DFT results

r²SCAN gives an extra Mo atom in amorphous CaMgSi2O6 (charge +4, mean over cells' lowest sites) (remark: this method missed its lab check; a learned potential made the glass) a distance from Mo to its nearest neighbor of 1.95 angstrom.

r²SCAN gives vacancy-assisted diffusion of substitutional Sn on Zr sites in rock-salt zirconium nitride (path: the lowest for long-range travel) (remark: a rival form or path lies close; not checked against measurements) a migration volume (positive if pressure raises the barrier) of 11.3 Å³, a rate of change of the diffusion barrier with equibiaxial tensile strain in the (001) plane, lowest value over orientations of -327 meV/%, a strain derivative of the migration barrier for biaxial strain in the (001) plane (tensile positive), maximum over orientations of -275 meV/%, a min. dE_m/dε over orientations (uniaxial stress ∥ [100], tensile ε > 0) of -135 meV/% and a (∂Em/∂ε)_max over orientations, uniaxial stress along [100], tension positive of -92 meV/%.

rev-vdW-DF2 gives the band of the twist of BH2 bonded to C and Si (one mode per cell) at the reacting site after the step BH3(g) → BH2* + H* (at the two atoms of one dimer (bare Si and bare C)) on Si(001)-2×1 surface without adsorbates (2.4 nm² supercell) (remark: not checked against measurements; the product may have lower forms) an IR intensity per cell with the field normal to the surface of 0.0 km/mol.

LDA on r2SCAN+rVV10 geometries gives the Mo/o-Hf0.5Zr0.5O2/Mo stack in short circuit ((001)-oriented Pca2_1 film, (110)-oriented metal) (8 cation planes, ordered alloy film, bcc Mo strained in-plane to the film, monodomain with abrupt interfaces, P from cubic fluorite, top electrode's first atomic layer swapped entirely for Nb, up-polarized (toward the top interface)) (remark: not checked against measurements) a ΔΦBn at the top interface vs. the unmodified interface of -0.25 eV.

optB88-vdW//rev-vdW-DF2 predicts that the reaction CH2C(CH)N* → CH2CCH* + N* on Al/Cu-terminated θ-CuAl2(101) (remark: not checked against measurements; the surface itself rearranges) has an energy of reaction with all species adsorbed separately of -0.17 eV.

rev-vdW-DF2 predicts that SiH3N(CH3)2 on the Co/Si-terminated (100) surface of CoSi at an initial N(CH3)2 coverage of 3.4 nm⁻² (1.17 nm² surface supercell) (remark: the layer rearranges into a higher form than its reference, and a lower one may exist; it may split as it lands) has a shortest N–Si bond length between adsorbate and surface of 2.06 angstrom, a shortest Si–Co bond length between adsorbate and surface of 2.22 angstrom, a shortest Si(adsorbate)–Si(surface) bond length of 2.70 angstrom, a shortest H–Co bond length between adsorbate and surface of 1.50 angstrom, an intramolecular C–N bond length of the adsorbed species of 1.47 angstrom and an intramolecular N–Si bond length of the adsorbed species of 1.85 angstrom.

r2SCAN+rVV10 predicts that the band of the bend of CH bonded to two C and Ru (mixed with the C-C stretch of CH bonded to two C and Ru; the 4th highest in wavenumber of 7 such; 6 modes per cell) at the reacting site after the step RuCp2 → Ru(C5H5)* + C5H5* on pristine Ru(0001) (1.0 nm² supercell) (remark: not checked against measurements; the product may have lower forms) has an IR intensity per cell with the field normal to the surface of 1.2 km/mol.

optB88-vdW//rev-vdW-DF2 predicts that the reaction SiH3CH3* → SiH2CH3* + H* on Si-terminated C54-TiSi2(111) precovered with 15.4 F per nm² (1.36 nm² cell) (remark: the same calculation in rev-vdW-DF2 missed its lab check on clean surfaces' barriers; the layer has a lower arrangement that the search missed; the surface itself rearranges; counts from the reactant's rearranged layer; the top may be too high, as its layer is in a higher form than the reactant's; may include a further rebuilding of the surface) has a transition-state energy relative to the gas-phase reactant of 1.68 eV.

r2SCAN ΔSCF predicts that Zr at the Sc position (ZrSc) in cubic scandia (charge -1, on the Sc site with 6 O at 2.08 to 2.16 Å, atom: O with 3 Sc at 2.08 to 2.16 Å and 1 Zr at 2.35 Å, 2.4 Å from the defect) (remark: such values missed their lab check) has a ΔBE(O 1s) vs. defect-free bulk of -0.37 eV, an initial-state component of the oxygen 1s XPS chemical shift, referenced to the defect-free host of -0.24 eV and a final-state contribution to the O 1s core-level shift relative to the perfect crystal of -0.13 eV.

LAK on r2SCAN geometries gives an O atom (bonded to 3 In and 1 Zn; 3.46 Å from the defect) at interstitial H (charge -1; as a hydroxyl; nearest metals Zn at 2.4 Å, In at 2.5 Å, Zn at 2.8 Å, Zn at 2.8 Å and Zn at 2.9 Å) in amorphous In-Zn oxide (In:Zn = 2:1) (remark: such values missed their lab check; a learned potential made the glass; it may ionize in a larger cell; metals trap two of the electrons, and in HSE06 such forms are almost never as stable as charge +1; includes a lasting rearrangement of the glass) a ¹⁷O quadrupolar coupling constant C_Q of -2.26 MHz.

rev-vdW-DF2 predicts that adsorbed SiH4 → adsorbed SiH3 + adsorbed H on Ni/Si-terminated NiSi(111) bearing 1.3 iPr-amd ligands per nm² (1.54 nm² cell, iPr-amd: N,N'-diisopropylacetamidinate) (remark: this method missed its lab check on clean surfaces' barriers; no saddle was found on the path) has a maximum energy along the proposed path relative to the separately adsorbed products of 1.16 eV.

LAK on r2SCAN geometries predicts that α-phase Ga2O3 (space group R-3c) with 4.17% of the O atoms replaced by F (2.6×10²¹ cm⁻³) (neutral dopants in a periodic supercell, undoped r2SCAN lattice parameters, without SOC) (remark: the same calculation in HSE06 missed its lab check) has a rigid-band conductivity effective mass of the pure host at the same free-electron density of 0.533 m_e and an unscreened Drude plasma frequency of the pure host with equivalent rigid-band electron doping of 2.59 eV.

RPBE//r2SCAN+rVV10 gives the reaction HBr(g) → HBr(surface, split or whole) on initially bare GaAs(110) surface at HBr coverage of 4.4 nm⁻² (surface unit cell of 1.35 nm²) (remark: r2SCAN+rVV10 missed its lab check on metals) a mean ΔE_rxn from zero up to this coverage of -0.90 eV and a ΔEr averaged over the coverage interval starting at 2.2 nm⁻² and ending at this coverage of -0.91 eV.

RPBE on r2SCAN geometries gives Rh at the Mo position (RhMo) in molybdenum phosphide [P-6m2, hexagonal] (chemical potentials bounded by the elemental phases or spontaneous vacancy formation, competing compounds not considered) (remark: not checked against measurements) a defect formation energy of dissolved Rh, Mo-rich chemical potentials, bulk Rh reference of 1.07 eV and a defect formation energy of dissolved Rh, P-rich chemical potentials, bulk Rh reference of -0.19 eV.

optB88-vdW//rev-vdW-DF2 predicts that WOF(ads) → WF(ads) + O(ads) on tetragonal WSi2(112) (Si termination, O precoverage 9.6 nm⁻²) (1.24 nm² surface supercell) (remark: the same calculation in rev-vdW-DF2 missed its lab check on clean surfaces' barriers; the surface itself rearranges; the layer rearranges into a lower form than its reference; an adsorbed state may be short-lived; the layer has a lower arrangement that the search missed; the barrier may be too high, as the path starts above the reactants' lowest state; the saddle has no imaginary mode on a rigid slab; the layer rearranges into a higher form than its reference, and a lower one may exist; the search may have missed a lower arrangement of the layer; may include a further rebuilding of the surface; the barrier may be too low, as DFT didn't follow the whole path) has a reverse reaction barrier with respect to separately adsorbed products of 2.19 eV.

DD-PBE0 on HSE06 geometries gives a Ta–Sc defect pair (TaHf–ScHf) in monoclinic hafnia (charge -1, spin 1/2, about C1 symmetry, nucleus: O with 1 Hf at 2.01 Å, 1 Ta at 2.02 Å and 1 Sc at 2.15 Å, 2.02 Å from the atom with the most spin) a ¹⁷O A_iso of 4.51 MHz, an electron–nuclear dipolar coupling constant T for ¹⁷O (A∥ = A_iso + 2T) of -3.72 MHz, a nuclear quadrupole coupling constant of ¹⁷O of -1.59 MHz and a ∫(ρ↑ − ρ↓) dV over the atom's Voronoi cell of 0.039 electrons.

ωB97M-V/SMD//B3LYP-D4 predicts that the first TS on the Si–Ge cleavage pathway for water attack on the SiGe model cluster Si(GeH3)(SiH3)(OH)-GeH3 in aqueous solution (3 further explicit waters, in pure water, direct path with no adduct; at this point: Si-O forms, Si-Ge breaks and 2 H transfers) has a Wiberg bond index (WBI) for the Si-Ge bond to the departing group of 0.46, an intrinsic atomic orbital partial charge on the central silicon atom of 0.93 e, a charge of the departing Ge atom in the intrinsic atomic orbital basis of -0.19 e and a WBI(Si–O, forming) of 0.52.

LAK on r2SCAN geometries predicts that an O atom (neighbours Ga at 1.84 Å (which has 4 O), In at 2.05 Å (3 O), In at 2.19 Å (5 O); 1.9 Å from the defect) at an O vacancy with one H 3.4 Å away (charge 0; as H on metal; the missing O was bonded to 3 In and 1 Ga; the metals nearest to the vacant site are In at 1.6 Å, Ga at 2.2 Å, In at 2.3 Å, In at 3.3 Å and Ga at 3.6 Å) in amorphous indium gallium oxide with an atomic In:Ga ratio of 1:1 (remark: not checked against measurements; a learned potential made the glass; this form is never the stable one in HSE06) has a one-third of the trace of the ¹⁷O hyperfine tensor of -39.4 MHz, a ¹⁷O hyperfine coupling Axx (smallest-magnitude principal value) of -25.7 MHz, an intermediate-magnitude principal value of the ¹⁷O hyperfine tensor of -25.8 MHz and a ¹⁷O hyperfine principal value (largest in magnitude) of -66.7 MHz.

r2SCAN with semicore states predicts that an O atom (bonded to 2 In and 2 Zn at 1.98 to 2.18 Å) in amorphous phase of In-Ga-Zn-O with 3:1:1 cation stoichiometry (quenched, defect-free, sample ID 8) (remark: such values missed their lab check; a learned potential made the glass) has a ¹⁷O quadrupolar coupling constant C_Q of 1.85 MHz.

ωB97M-V/SMD//B3LYP-D4 gives the intermediate in the aqueous cleavage of the Si-Si bond of Si(SiH3)F2-SiH3 (a cluster model of silicon) by OH⁻ (1 further explicit water, etchant at 1 mol/L, associative path; at this point: adduct) a WBI of the Si–Si bond to the leaving group of 0.90, an intrinsic atomic orbital partial charge on the central silicon atom of 1.20 e, a charge of the departing Si atom in the intrinsic atomic orbital basis of 0.29 e and a WBI(Si–O, new bond) of 0.70.

r²SCAN predicts that an O atom (bonded to 2 In and 2 Zn; 3.11 Å from the defect) at an O vacancy with one H 2.6 Å away (charge -1; as H on metal; the missing O was bonded to 2 In and 2 Zn; the metals nearest to the vacant site are Zn at 1.6 Å, In at 1.9 Å, In at 2.1 Å, Zn at 2.5 Å and Zn at 3.5 Å) in amorphous In-Ga-Zn oxide (In:Ga:Zn = 2:1:1) (remark: such values missed their lab check; a learned potential made the glass; metals trap two of the electrons, and in HSE06 such forms are almost never as stable as charge +1) has a ¹⁷O quadrupolar coupling constant C_Q of -3.41 MHz and an electric-field-gradient (EFG) asymmetry η of 0.48.

HSE06 on r2SCAN geometries predicts that a Ga atom (with a share of the trapped electrons; neighbours O at 1.88, 1.88 and 1.95 Å; nearest metal Ga at 2.43 Å; 2.11 Å from the defect) at an O vacancy holding one H (charge -1; as H on metal; the missing O was bonded to 1 Ga and 3 Zn; nearest metals Zn at 1.9 Å, Zn at 2.0 Å, Ga at 2.1 Å, Zn at 2.7 Å and Ga at 2.8 Å) in amorphous phase of In-Ga-Zn-O with 1:3:6 cation stoichiometry (remark: such values missed their lab check; a learned potential made the glass; metals trap two of the electrons, and in HSE06 such forms are almost never as stable as charge +1; the sign means little, as η is near 1) has a C_Q(⁷¹Ga) of 30.8 MHz and an electric-field-gradient (EFG) asymmetry η of 0.99.

r2SCAN + T-matrix and Boltzmann transport gives an As interstitial (As_i) in beta-gallium(III) oxide (defects of charge +5 at 1 x 10^20 /cm^3, no scattering by free electrons or holes, axis convention a > c > b) (remark: this method missed its lab check on dopants that give free carriers; the defect's scattering is probably a little low) a lattice thermal conductivity along the a axis at room temperature of 9.59 W/(m K), a κph (∥ b, T = 300 K) of 13.2 W/(m K) and a lattice thermal conductivity perpendicular to the ab plane at room temperature of 11.9 W/(m K).

r2SCAN+rVV10//rev-vdW-DF2 gives the reaction CCC* → C2* + C* on Al-terminated D023-ZrAl3(110) (remark: not checked against measurements) an energy of reaction with all species adsorbed separately of 1.54 eV.